Relaxed structures from a DFT study of interstitial H near the interface of ZrO2/SiO2 on Si(001)

They can include metastable forms and reference structures, such as a clean host or a free molecule. Learned potentials proposed many of the starting structures, and made any amorphous part.

A periodic cell (H5O130Si122Zr33, net moment 1 μB), relaxed in r2SCAN:
290
Lattice="10.8885 0 0 0 10.8885 0 1.0815 -0.3679 38.1182" pbc="T T T"
O 2.865 2.732 0.149
O 8.325 8.117 0.223
Si 4.034 3.868 0.286
Si 9.458 9.282 0.306
Si 1.605 1.735 0.429
Si 1.991 7.044 0.417
Si 4.098 9.378 0.435
Si 7.214 6.966 0.513
Si 7.508 1.822 0.57
Si 9.19 3.589 0.617
Si 2.833 0.054 1.631
Si 0.239 8.156 1.579
Si 8.469 0.037 1.728
Si 5.675 2.797 1.664
Si 3.03 5.459 1.744
Si 8.317 5.387 1.823
Si 5.637 8.191 1.753
Si 0.108 2.766 1.862
Si 4.277 1.385 2.99
Si 9.786 6.799 3.028
Si 1.535 9.539 3.024
Si 1.561 4.156 3.092
Si 4.345 6.806 3.147
Si 7.03 9.577 3.062
Si 9.781 1.303 3.206
Si 6.928 4.109 3.18
Si 5.629 0.031 4.403
Si 2.931 2.739 4.397
Si 2.917 8.193 4.409
Si 8.402 8.173 4.391
Si 0.254 -0.044 4.512
Si 8.351 2.711 4.462
Si 0.218 5.491 4.465
Si 5.647 5.472 4.556
Si 1.607 1.375 5.811
Si 6.984 1.364 5.804
Si 4.253 4.083 5.824
Si 9.735 4.094 5.8
Si 1.573 6.847 5.807
Si 7.058 6.841 5.829
Si 4.287 9.547 5.787
Si 9.736 9.502 5.818
Si 8.364 -0.001 7.14
Si 2.951 0.02 7.185
Si 0.216 2.73 7.158
Si 5.639 2.731 7.162
Si 2.913 5.473 7.161
Si 8.394 5.453 7.189
Si 0.207 8.161 7.187
Si 5.663 8.194 7.164
Si 9.719 1.362 8.504
Si 1.564 4.116 8.521
Si 7.001 4.084 8.525
Si 4.297 6.81 8.521
Si 1.571 9.529 8.527
Si 7.03 9.548 8.534
Si 4.316 1.38 8.55
Si 9.747 6.809 8.565
Si 5.695 0.025 9.899
Si 11.058 -0.021 9.86
Si 8.35 2.708 9.882
Si 2.957 2.784 9.867
Si 5.651 5.446 9.892
Si 11.1 5.443 9.916
Si 2.952 8.18 9.887
Si 8.37 8.177 9.909
Si 1.564 1.38 11.107
Si 9.686 4.083 11.23
Si 4.356 9.534 11.23
Si 7.029 1.359 11.32
Si 4.32 4.104 11.306
Si 1.587 6.82 11.251
Si 6.992 6.814 11.258
Si 9.708 9.536 11.301
Si 2.969 0.084 12.437
Si 11.063 2.654 12.47
Si 2.967 5.513 12.641
Si 8.341 5.457 12.614
Si 11.111 8.172 12.615
Si 8.331 -0.039 12.732
Si 5.68 2.728 12.694
Si 5.682 8.18 12.667
Si 1.532 4.038 13.749
Si 1.672 9.604 13.783
Si 4.282 1.308 13.968
Si 9.787 1.322 13.968
Si 9.736 6.812 13.971
Si 7.016 4.116 14.073
Si 4.258 6.914 14.086
Si 7.004 9.48 14.193
Si 2.627 2.513 15.106
Si 10.942 5.18 15.113
Si 0.561 0.179 15.204
Si 8.732 2.962 15.236
Si 3.281 8.768 15.259
Si 5.096 10.397 15.28
Si 5.852 5.761 15.356
Si 8.243 7.844 15.501
O 1.569 1.387 15.648
O 9.849 4.081 15.72
O 7.061 6.763 15.807
H 0.847 5.809 16.191
O 3.061 3.323 16.446
O 8.185 2.185 16.567
O 11.203 10.243 16.604
H 5.369 -0.056 16.68
O 2.49 8.642 16.723
O 5.112 5.406 16.764
O 8.914 8.103 16.986
Si 1.289 9.356 17.576
O 6.473 3.546 17.932
Si 2.588 3.377 17.994
O 10.033 5.919 18.017
Si 7.863 2.723 18.061
O 1.066 3.977 18.103
Si 5.309 4.644 18.168
Si 9.787 7.509 18.231
O 11.228 8.244 18.265
O 9.224 3.488 18.546
O 2.669 1.895 18.609
O 3.822 4.205 18.676
Si 10.505 4.505 18.677
O 1.978 10.254 18.73
O 7.468 1.52 19.038
O 5.936 5.568 19.341
Si 2.072 0.752 19.568
O 9.006 7.745 19.66
O 0.569 1.256 19.942
O 6.652 10.104 20.037
O 10.743 4.76 20.248
Si 7.54 0.561 20.324
O 9.131 0.249 20.512
O 2.948 0.572 20.91
Si 6.371 5.193 20.858
Si 10.402 1.021 21.12
O 7.827 4.556 21.129
Si 9.203 8.006 21.256
Zr 5.965 8.819 21.364
O 5.289 4.145 21.498
O 6.351 6.662 21.562
O 10.383 8.974 21.596
O 7.082 1.219 21.718
O 3.258 5.736 21.754
O 10.031 2.407 21.941
Zr 9.734 4.464 21.865
O 4.114 8.224 21.941
O 9.347 6.604 22.117
O 7.858 8.586 22.071
O 2.862 3.124 22.228
O 1.527 7.646 22.238
Si 3.902 4.344 22.275
O 11.081 0.294 22.406
Si 3.006 7.163 22.456
O 5.332 10.312 22.642
Zr 3.179 1.023 22.84
O 11.311 4.771 23.219
Zr 0.677 9.214 23.183
Zr 7.583 6.626 23.377
O 2.568 9.943 23.366
Zr 6.589 0.85 23.622
O 4.917 1.969 23.688
O 1.644 1.8 23.886
O 3.865 4.569 23.935
O 6.453 5.005 23.911
Zr 10.448 1.544 24.049
O 8.855 4.858 23.982
O 8.424 1.989 24.095
O 3.337 7.189 24.123
O 5.884 7.619 24.106
Zr 4.42 9.196 24.222
Zr 1.87 3.824 24.276
Zr 10.417 6.003 24.814
O 8.726 7.44 24.843
O 11.442 7.826 24.759
O 10.634 10.605 24.824
O 6.232 10.129 24.969
Zr 7.511 3.615 25.12
Zr 5.042 5.941 25.087
O 3.723 0.308 25.17
O 10.997 3.093 25.371
O 1.381 5.471 25.555
O 6.59 1.661 25.658
Zr 4.552 2.189 25.873
O 2.716 3.075 26.121
O 5.57 4.022 26.078
Zr 2.107 7.323 26.119
O 3.715 8.741 26.135
O 6.711 6.235 26.407
O 3.744 6.038 26.635
O 8.598 9.755 26.588
O 9.775 5.963 26.689
Zr 8.283 7.556 26.861
Zr 10.505 10.408 26.894
Zr 6.803 10.62 26.866
O 1.469 0.796 27.006
O 8.009 3.718 27.012
O 1.265 9.132 26.98
Zr 3.023 10.458 27.015
O 9.938 1.462 27.128
Zr 0.924 2.752 27.275
O 4.705 0.837 27.499
O 6.524 8.77 27.679
Zr 6.471 4.83 28.016
O 1.798 6.83 28.136
O 9.962 7.931 28.114
O 7.307 1.047 28.342
O 10.363 3.9 28.34
Zr 8.867 2.455 28.512
Zr 3.396 5.466 28.562
O 2.112 3.875 28.69
O 8.01 6.169 28.656
O 4.73 3.769 28.778
Zr 9.945 5.87 28.879
O 5.23 6.399 28.936
O 2.784 9.588 28.981
O 10.561 10.3 29.023
Zr 11.711 8.493 29.115
Zr 5.603 1.895 29.281
O 0.862 1.783 29.486
O 7.283 3.462 29.534
Zr 5.841 8.271 29.536
O 5.408 10.352 29.801
O 3.721 1.385 30.041
O 11.005 6.992 30.302
Zr 2.309 2.766 30.364
O 9.24 1.877 30.451
O 3.059 5.905 30.598
O 7.432 8.181 30.596
Zr 3.613 10.245 30.64
Zr 10.819 0.438 30.752
H 3.494 6.773 30.753
O 9.525 4.698 30.916
O 0.986 9.396 31.049
O 4.393 8.333 31.074
O 5.865 2.526 31.409
Zr 7.91 3.266 31.551
O 1.13 3.911 31.679
O 1.844 0.971 31.819
O 3.576 3.585 32.025
Si 10.597 4.589 32.105
Si 7.691 8.444 32.163
O 7.057 4.978 32.264
Zr 11.143 7.968 32.366
O 9.818 0.015 32.453
O 9.152 7.921 32.488
O 7.374 9.994 32.502
Si 4.819 2.736 32.628
Zr 2.526 5.305 32.664
O 2.385 7.355 32.651
O 7.839 1.749 32.83
O 11.214 5.897 32.82
O 3.275 9.947 32.85
O 6.501 7.634 33.004
Si 8.361 0.257 33.112
Si 2.724 0.563 33.146
O 4.163 1.319 33.069
O 9.887 3.6 33.221
O 4.725 6.013 33.194
Si 6.377 5.973 33.307
Zr 4.106 8.055 33.278
O 5.377 3.43 34.004
O 11.18 8.813 34.17
O 1.931 0.779 34.508
O 2.437 5.264 34.616
O 8.232 0.084 34.736
O 7.204 5.851 34.71
Si 10.031 3.464 34.885
O 3.465 7.653 35.121
O 11.543 2.907 35.268
O 8.832 2.53 35.401
O 9.666 4.936 35.436
O 3.48 2.573 35.52
Si 5.1 2.861 35.528
O 9.264 7.491 35.46
O 6.21 1.654 35.637
Si 1.968 1.955 35.636
Si 10.746 8.191 35.584
Si 7.815 1.299 35.72
Si 8.509 6.071 35.666
Si 2.442 6.492 35.678
O 11.831 7.04 35.931
O 5.424 3.838 36.799
O 10.796 9.259 36.834
O 1.879 1.258 37.097
O 2.831 5.879 37.13
O 8.129 0.849 37.23
O 7.9 5.975 37.17
H 5.818 9.575 37.332
H 10.747 3.655 37.405
O 4.093 7.873 38.09

A periodic cell (H5O130Si122Zr33, charge +1), relaxed in r2SCAN:
290
Lattice="10.8885 0 0 0 10.8885 0 1.0815 -0.3679 38.1182" pbc="T T T"
O 2.844 2.73 0.133
O 8.316 8.105 0.21
Si 4.025 3.853 0.294
Si 9.445 9.272 0.336
Si 1.588 1.731 0.438
Si 1.991 7.054 0.427
Si 4.091 9.386 0.442
Si 7.188 6.975 0.53
Si 7.495 1.798 0.599
Si 9.169 3.575 0.631
Si 2.819 0.054 1.638
Si 0.233 8.151 1.593
Si 5.661 2.785 1.676
Si 3.026 5.459 1.744
Si 8.463 0.026 1.759
Si 8.299 5.385 1.821
Si 5.622 8.2 1.772
Si 0.096 2.765 1.872
Si 4.261 1.382 3.002
Si 9.771 6.792 3.033
Si 1.526 9.539 3.035
Si 1.553 4.158 3.095
Si 7.018 9.574 3.085
Si 9.779 1.302 3.224
Si 6.917 4.106 3.184
Si 4.336 6.804 3.156
Si 5.617 0.034 4.416
Si 2.92 2.742 4.404
Si 2.908 8.192 4.416
Si 8.394 8.169 4.403
Si 8.342 2.712 4.468
Si 0.209 5.49 4.469
Si 0.25 10.844 4.526
Si 5.64 5.47 4.563
Si 1.601 1.378 5.821
Si 6.975 1.368 5.811
Si 4.244 4.085 5.83
Si 9.727 4.095 5.806
Si 1.562 6.849 5.811
Si 7.05 6.84 5.838
Si 4.277 9.546 5.796
Si 9.728 9.503 5.826
Si 8.356 0.003 7.144
Si 2.945 0.023 7.192
Si 0.208 2.734 7.164
Si 5.631 2.736 7.168
Si 2.905 5.477 7.164
Si 8.388 5.455 7.195
Si 5.656 8.196 7.17
Si 11.089 8.164 7.193
Si 9.711 1.366 8.508
Si 1.557 4.122 8.524
Si 6.994 4.088 8.529
Si 4.289 6.814 8.524
Si 1.564 9.534 8.531
Si 7.023 9.553 8.536
Si 4.31 1.384 8.555
Si 9.74 6.814 8.569
Si 5.691 0.031 9.902
Si 11.052 -0.015 9.863
Si 8.343 2.714 9.884
Si 2.952 2.791 9.868
Si 5.645 5.452 9.895
Si 11.095 5.451 9.918
Si 2.946 8.186 9.889
Si 8.364 8.185 9.911
Si 1.559 1.387 11.106
Si 9.68 4.092 11.229
Si 4.351 9.541 11.231
Si 7.025 1.366 11.322
Si 4.315 4.11 11.306
Si 1.582 6.828 11.254
Si 6.986 6.823 11.257
Si 9.702 9.545 11.303
Si 2.966 0.094 12.435
Si 11.058 2.664 12.466
Si 2.963 5.52 12.639
Si 8.339 5.472 12.611
Si 11.107 8.184 12.615
Si 8.327 -0.029 12.735
Si 5.676 2.736 12.694
Si 5.679 8.189 12.667
Si 1.527 4.047 13.745
Si 1.668 9.618 13.782
Si 4.279 1.316 13.967
Si 9.785 1.336 13.967
Si 9.732 6.826 13.972
Si 7.014 4.129 14.064
Si 4.253 6.921 14.082
Si 6.998 9.492 14.194
Si 2.625 2.524 15.098
Si 10.941 5.194 15.108
Si 0.562 0.198 15.201
Si 8.733 2.986 15.224
Si 5.854 5.774 15.347
Si 3.276 8.772 15.251
Si 5.088 10.404 15.281
Si 8.237 7.858 15.497
O 1.57 1.403 15.664
O 9.849 4.098 15.731
O 7.06 6.774 15.813
H 0.846 5.822 16.19
O 3.071 3.352 16.431
O 8.177 2.219 16.561
O 11.196 10.253 16.6
H 5.358 -0.051 16.684
O 2.478 8.633 16.717
O 5.122 5.415 16.764
O 8.901 8.116 16.994
Si 1.281 9.358 17.557
Si 2.605 3.4 17.975
O 6.493 3.58 17.985
O 10.029 5.932 18.024
Si 7.877 2.745 18.055
O 1.081 3.993 18.108
Si 5.317 4.672 18.17
Si 9.781 7.522 18.226
O 11.217 8.263 18.277
O 2.691 1.911 18.581
O 9.244 3.489 18.562
O 3.832 4.222 18.681
Si 10.518 4.517 18.663
O 1.979 10.258 18.712
O 7.488 1.523 19.017
O 5.925 5.614 19.35
Si 2.081 0.765 19.517
O 9.001 7.747 19.671
O 0.586 1.284 19.911
O 6.676 10.107 20.025
O 10.758 4.78 20.242
Si 7.561 0.57 20.296
O 9.149 0.255 20.505
Si 6.388 5.213 20.848
O 2.96 0.582 20.867
Si 10.425 1.036 21.086
O 7.846 4.583 21.122
Si 9.203 8.014 21.259
Zr 5.987 8.817 21.331
O 5.322 4.152 21.496
O 6.361 6.668 21.587
O 10.383 8.977 21.611
O 7.096 1.232 21.692
O 3.286 5.756 21.744
Zr 9.749 4.489 21.842
O 10.056 2.419 21.926
O 4.146 8.238 22.004
O 9.349 6.621 22.142
O 7.859 8.6 22.081
O 2.872 3.15 22.197
Si 3.928 4.358 22.249
O 1.551 7.661 22.239
O 11.113 0.299 22.366
Si 3.023 7.168 22.467
O 5.362 10.307 22.626
Zr 3.17 1.021 22.775
O 11.322 4.84 23.204
Zr 0.694 9.226 23.172
Zr 7.594 6.635 23.397
O 2.588 9.961 23.361
Zr 6.605 0.86 23.581
O 4.905 1.953 23.654
O 1.643 1.812 23.821
O 3.893 4.571 23.912
O 6.489 5.006 23.948
Zr 10.454 1.554 23.99
O 8.881 4.873 24.014
O 8.435 2.002 24.071
O 3.342 7.18 24.14
Zr 1.877 3.832 24.206
O 5.893 7.607 24.152
Zr 4.45 9.195 24.204
Zr 10.441 6.022 24.818
O 11.468 7.835 24.768
O 10.629 10.613 24.793
O 8.724 7.442 24.896
O 6.283 10.135 24.946
Zr 7.551 3.611 25.137
Zr 5.044 5.926 25.094
O 3.755 0.298 25.181
O 11.001 3.102 25.308
O 6.605 1.671 25.623
O 1.384 5.466 25.576
Zr 4.554 2.2 25.791
O 2.732 3.035 25.977
O 5.615 4.005 26.085
Zr 2.151 7.311 26.114
O 3.727 8.751 26.137
O 6.703 6.285 26.477
O 3.764 5.995 26.64
O 9.796 6.02 26.736
O 8.64 9.712 26.674
Zr 6.834 -0.246 26.834
Zr 8.305 7.555 26.908
Zr 10.543 10.46 26.857
O 1.497 0.798 26.971
O 1.276 9.128 27.002
Zr 3.067 10.472 27.021
O 9.932 1.482 27.095
O 8.021 3.743 27.051
Zr 0.953 2.749 27.2
O 4.729 0.898 27.466
O 6.452 8.85 27.697
Zr 6.502 4.877 28.029
O 1.941 6.904 28.18
O 7.282 1.111 28.306
O 10.401 3.907 28.309
O 9.983 7.856 28.339
O 2.255 3.752 28.439
Zr 8.898 2.442 28.545
Zr 3.391 5.461 28.622
O 4.888 3.698 28.654
O 8.015 6.143 28.71
Zr 9.931 5.796 28.894
O 5.208 6.393 29.02
O 2.806 9.703 29.025
O 10.638 10.342 28.976
Zr 0.876 8.544 29.09
Zr 5.602 1.849 29.364
O 0.839 1.884 29.528
O 7.315 3.439 29.557
Zr 5.764 8.338 29.551
O 5.417 10.537 29.856
O 3.692 1.527 30.023
Zr 2.284 2.972 30.349
O 11.325 6.771 30.296
H 1.264 6.207 30.373
O 9.227 1.82 30.457
O 2.622 5.234 30.494
O 7.399 8.23 30.524
Zr 3.603 10.388 30.707
Zr 10.862 0.46 30.755
O 9.601 4.629 30.932
O 0.881 9.316 31.035
O 4.433 8.505 31.099
O 5.874 2.442 31.419
Zr 7.935 3.22 31.594
O 1.907 0.857 31.768
O 1.075 3.654 31.944
O 3.596 3.476 32.106
Si 7.735 8.395 32.097
Si 10.597 4.495 32.199
O 7.061 4.92 32.246
O 9.214 7.83 32.305
O 9.891 0.058 32.486
O 2.424 7.23 32.489
Zr 11.2 7.932 32.458
O 7.485 9.93 32.516
Si 4.832 2.61 32.662
Zr 2.561 5.186 32.704
O 7.833 1.69 32.836
O 11.237 5.838 32.821
O 6.548 7.571 32.924
O 3.155 9.852 32.903
O 4.186 1.156 33.021
Si 8.42 0.225 33.143
Si 2.688 0.494 33.172
O 4.741 5.957 33.167
Zr 4.091 7.994 33.203
O 9.744 3.614 33.293
Si 6.395 5.931 33.286
O 5.41 3.307 34.016
O 11.154 8.806 34.199
O 1.872 0.799 34.492
O 2.422 5.219 34.645
O 7.2 5.823 34.694
O 8.262 0.058 34.76
Si 9.967 3.447 34.958
O 3.41 7.621 35.038
O 11.494 2.898 35.281
O 9.239 7.478 35.437
O 3.464 2.535 35.493
O 8.767 2.512 35.459
O 9.632 4.924 35.509
Si 1.934 1.956 35.646
Si 5.094 2.788 35.557
Si 10.716 8.169 35.625
O 6.182 1.56 35.684
Si 8.474 6.064 35.692
Si 2.421 6.472 35.68
Si 7.795 1.24 35.768
O 11.801 7.007 35.91
O 5.424 3.796 36.794
O 10.788 9.243 36.852
O 1.858 1.253 37.097
O 2.828 5.895 37.132
O 7.835 6.012 37.177
O 8.128 0.784 37.267
H 5.817 9.582 37.342
H 10.728 3.624 37.414
O 4.088 7.882 38.078

A periodic cell (H5O130Si122Zr33, charge +1), relaxed in r2SCAN:
290
Lattice="10.8885 0 0 0 10.8885 0 1.0815 -0.3679 38.1182" pbc="T T T"
O 2.841 2.747 0.132
O 8.316 8.121 0.199
Si 4.02 3.872 0.291
Si 9.444 9.292 0.306
Si 1.589 1.745 0.444
Si 1.992 7.077 0.448
Si 4.094 9.404 0.447
Si 7.191 6.991 0.526
Si 7.488 1.818 0.597
Si 9.168 3.591 0.63
Si 2.823 0.071 1.643
Si 0.227 8.178 1.588
Si 8.465 0.042 1.745
Si 5.658 2.808 1.676
Si 8.301 5.403 1.82
Si 3.029 5.474 1.752
Si 5.627 8.215 1.771
Si 0.096 2.782 1.872
Si 4.264 1.401 3.004
Si 9.773 6.812 3.03
Si 1.525 9.557 3.035
Si 1.554 4.172 3.097
Si 7.024 9.591 3.079
Si 9.777 1.315 3.218
Si 6.918 4.125 3.184
Si 4.341 6.82 3.158
Si 5.622 0.049 4.413
Si 2.921 2.757 4.407
Si 2.909 8.207 4.414
Si 8.396 8.186 4.401
Si 0.25 -0.027 4.525
Si 8.343 2.727 4.464
Si 0.21 5.508 4.467
Si 5.643 5.487 4.566
Si 1.602 1.393 5.821
Si 6.978 1.383 5.81
Si 4.247 4.1 5.831
Si 9.728 4.11 5.802
Si 1.565 6.864 5.81
Si 7.054 6.856 5.838
Si 9.73 9.518 5.825
Si 4.28 9.562 5.793
Si 8.358 0.017 7.143
Si 2.947 0.036 7.19
Si 0.21 2.749 7.163
Si 5.634 2.749 7.167
Si 2.907 5.491 7.164
Si 8.391 5.469 7.194
Si 5.658 8.211 7.169
Si 11.091 8.178 7.192
Si 9.714 1.38 8.507
Si 1.56 4.135 8.522
Si 6.997 4.101 8.528
Si 4.292 6.828 8.523
Si 1.567 9.546 8.53
Si 7.026 9.566 8.535
Si 4.313 1.397 8.554
Si 9.743 6.827 8.568
Si 5.693 0.043 9.901
Si 11.055 -0.002 9.861
Si 8.346 2.726 9.883
Si 2.954 2.803 9.866
Si 5.648 5.465 9.893
Si 11.098 5.463 9.917
Si 2.949 8.198 9.889
Si 8.367 8.197 9.909
Si 1.562 1.399 11.104
Si 9.684 4.103 11.227
Si 4.354 9.552 11.23
Si 7.028 1.377 11.32
Si 4.317 4.122 11.304
Si 1.585 6.839 11.253
Si 6.99 6.835 11.255
Si 9.705 9.556 11.3
Si 2.969 0.105 12.432
Si 11.062 2.675 12.465
Si 2.966 5.531 12.638
Si 8.343 5.482 12.608
Si 11.11 8.195 12.613
Si 8.33 -0.018 12.733
Si 5.679 2.747 12.691
Si 5.682 8.199 12.666
Si 1.531 4.057 13.746
Si 1.673 9.627 13.779
Si 4.282 1.326 13.965
Si 9.79 1.345 13.964
Si 9.736 6.836 13.969
Si 7.019 4.139 14.061
Si 4.258 6.929 14.082
Si 7.002 9.502 14.192
Si 2.628 2.532 15.097
Si 10.943 5.203 15.108
Si 0.565 0.205 15.198
Si 8.737 2.994 15.222
Si 3.282 8.781 15.248
Si 5.859 5.78 15.346
Si 5.092 10.415 15.279
Si 8.241 7.867 15.495
O 1.573 1.41 15.662
O 9.851 4.107 15.729
O 7.062 6.784 15.812
H 0.846 5.832 16.19
O 3.075 3.353 16.433
O 8.178 2.223 16.557
O 11.2 10.26 16.597
H 5.361 -0.042 16.682
O 2.485 8.642 16.713
O 5.133 5.411 16.763
O 8.907 8.123 16.991
Si 1.286 9.364 17.553
Si 2.604 3.404 17.975
O 6.485 3.562 17.989
O 10.032 5.937 18.025
Si 7.879 2.741 18.053
O 1.08 3.998 18.102
Si 5.319 4.666 18.169
Si 9.787 7.528 18.222
O 11.225 8.266 18.271
O 2.686 1.918 18.588
O 9.241 3.496 18.557
O 3.831 4.227 18.68
Si 10.517 4.52 18.66
O 1.983 10.264 18.709
O 7.509 1.514 19.016
O 5.934 5.605 19.347
Si 2.08 0.767 19.52
O 9.011 7.757 19.668
O 0.582 1.277 19.919
O 6.679 10.108 20.03
O 10.759 4.774 20.241
Si 7.565 0.569 20.302
O 9.149 0.249 20.529
Si 6.389 5.206 20.848
O 2.959 0.58 20.87
Si 10.428 1.031 21.1
O 7.846 4.578 21.131
Si 9.213 8.015 21.256
Zr 5.989 8.812 21.33
O 5.317 4.147 21.493
O 6.36 6.663 21.582
O 10.388 8.981 21.62
O 7.091 1.239 21.692
O 3.282 5.752 21.745
Zr 9.754 4.481 21.843
O 10.059 2.413 21.938
O 4.146 8.235 21.993
O 9.361 6.617 22.13
O 7.864 8.59 22.077
O 2.867 3.145 22.199
Si 3.923 4.352 22.246
O 1.55 7.659 22.246
O 11.125 0.301 22.381
Si 3.025 7.167 22.464
O 5.37 10.301 22.626
Zr 3.164 1.02 22.779
O 11.325 4.823 23.208
Zr 0.696 9.225 23.182
Zr 7.608 6.631 23.379
O 2.594 9.957 23.366
Zr 6.604 0.858 23.581
O 4.899 1.946 23.654
O 1.651 1.814 23.844
O 3.895 4.565 23.912
O 6.495 5.001 23.934
Zr 10.461 1.545 24.011
O 8.883 4.866 24.005
O 8.44 1.992 24.081
O 3.35 7.178 24.136
O 5.904 7.604 24.139
Zr 1.88 3.835 24.219
Zr 4.455 9.193 24.206
Zr 10.436 6.013 24.824
O 11.465 7.834 24.773
O 10.644 10.611 24.816
O 8.729 7.441 24.881
O 6.274 10.136 24.949
Zr 7.554 3.607 25.138
Zr 5.067 5.924 25.072
O 3.751 0.298 25.193
O 11 3.1 25.327
O 6.601 1.672 25.623
O 1.392 5.47 25.571
Zr 4.551 2.199 25.794
O 2.732 3.049 26.011
O 5.62 4.004 26.076
Zr 2.142 7.326 26.104
O 3.736 8.742 26.136
O 6.708 6.277 26.473
O 3.767 5.987 26.616
O 9.788 5.994 26.721
O 8.629 9.735 26.651
Zr 6.831 -0.236 26.837
Zr 8.316 7.566 26.896
Zr 10.543 10.433 26.891
O 1.498 0.796 27.002
O 1.295 9.129 27.002
Zr 3.065 10.463 27.028
O 9.942 1.472 27.128
O 8.027 3.735 27.052
Zr 0.944 2.745 27.214
O 4.728 0.907 27.474
O 6.455 8.856 27.7
Zr 6.542 4.886 28.034
O 1.939 6.867 28.16
O 9.996 7.898 28.215
O 7.28 1.118 28.316
O 10.411 3.915 28.335
O 2.244 3.754 28.494
Zr 3.432 5.44 28.518
Zr 8.911 2.457 28.561
O 4.892 3.713 28.642
O 8.033 6.168 28.712
Zr 9.972 5.846 28.911
O 5.195 6.393 29.01
O 2.828 9.659 29.018
O 10.623 10.318 29.008
Zr 0.872 8.504 29.118
Zr 5.604 1.843 29.363
O 11.714 1.859 29.541
Zr 5.747 8.348 29.548
O 7.317 3.448 29.563
O 5.402 10.536 29.86
O 3.682 1.516 30.025
O 11.216 6.858 30.272
Zr 2.258 2.923 30.359
H 1.737 5.918 30.38
O 9.222 1.822 30.471
O 2.567 5.373 30.494
O 7.371 8.236 30.538
Zr 3.578 10.371 30.707
Zr 10.845 0.436 30.774
O 9.597 4.628 30.944
O 0.944 9.346 31.05
O 4.424 8.504 31.111
O 5.874 2.444 31.415
Zr 7.936 3.229 31.6
O 1.889 0.884 31.78
O 1.097 3.682 31.944
O 3.627 3.56 32.03
Si 7.7 8.406 32.112
Si 10.6 4.499 32.2
O 7.038 4.925 32.253
O 9.175 7.846 32.333
Zr 11.17 7.904 32.384
O 9.856 0.031 32.486
O 2.422 7.232 32.519
O 7.436 9.941 32.528
Si 4.823 2.659 32.642
O 7.827 1.7 32.844
Zr 2.561 5.206 32.776
O 11.239 5.835 32.839
O 6.514 7.576 32.938
O 3.183 9.887 32.912
O 4.148 1.231 33.028
Si 8.389 0.225 33.148
Si 2.681 0.518 33.179
O 4.719 5.963 33.195
Zr 4.085 8.013 33.219
O 9.756 3.607 33.293
Si 6.376 5.933 33.298
O 5.38 3.348 34.01
O 11.162 8.76 34.156
O 1.863 0.801 34.502
O 2.413 5.222 34.695
O 7.19 5.826 34.7
O 8.24 0.064 34.767
Si 9.963 3.451 34.96
O 3.405 7.634 35.058
O 11.49 2.903 35.287
O 9.231 7.483 35.428
O 8.762 2.519 35.459
O 3.45 2.551 35.494
O 9.627 4.93 35.503
Si 5.079 2.812 35.55
Si 10.713 8.173 35.595
O 6.169 1.586 35.664
Si 1.926 1.959 35.655
Si 8.47 6.072 35.69
Si 2.414 6.497 35.713
Si 7.78 1.255 35.767
O 11.792 7.019 35.938
O 5.413 3.815 36.789
O 10.775 9.259 36.819
O 1.857 1.257 37.106
O 2.827 5.912 37.157
O 7.837 6.019 37.178
O 8.101 0.806 37.269
H 5.816 9.599 37.343
H 10.728 3.642 37.414
O 4.089 7.9 38.089
